DFT results

Cs3PS3 [R3m] / DFT (LDA) / calculated electronic band gap 2.23 eV
Nb6Cu3Ag [Amm2] / DFT-r2SCAN / unit-cell edge length a 4.690 angstrom / b-axis lattice constant 4.689 angstrom / c 14.71 angstrom / crystal density 8.787 g/cm³ / nearest-neighbor distance averaged over all atoms 2.729 angstrom / min. Ag–1NN distance 2.658 angstrom
RhAl3S6 [R-3] / DFT-PBEsol / E_form -0.93 eV/atom
Mg2ZnCd3Se4Te2 [Cm] / DFT-PBEsol / bulk modulus B_0 47 GPa
Sr2ZnS2F2 [P-4m2] / SevenNet-l3i5 (machine-learned potential) / bulk modulus B_0 60 GPa
Cu3Au-type TiPt3, +2% uniaxial strain along [111], other dimensions held / DFT-HSE06 (remark: without LO-TO splitting) / highest Γ-point phonon frequency 175 cm-1
SrPb4S5 [Immm] / DFT (LDA) (remark: doubtful) / conduction-band effective mass 0.24 mₑ
GaAl2B2N5 [Imm2] / DFT-r2SCAN / calculated electronic band gap 3.16 eV
Hf4C3N [Cmmm] / DFT-PBEsol / θ_D from elastic constants 563.7 K
A15 V3Ir [Pm-3n], +3.6% biaxial strain in the (111) plane / PET-OMAD-S (machine-learned potential) / total energy per atom referenced to zero strain 39.28 meV atom⁻¹ / average of the two in-plane principal stresses (tension taken as positive) 12.58 GPa
FrScSe2 [P63/mmc] / DFT-r2SCAN / conduction-band effective mass 0.58 mₑ
Al5P3Se3 [Pmm2] / HLE16 / calculated E_g^dir 2.056 eV